Calculated properties

Within MACE-MPA-0 (machine-learned potential), Ni1 Pd3 [C2/c, No. 15] is found to have a lowest zone-centre optic mode frequency (negative when imaginary) of 74.55 1/cm.

The (001) surface of EuTe [Fm-3m] (6.4 Å film) was studied in revPBE, where its magnetic moment per atom equals 3.5 Bohr magnetons per atom.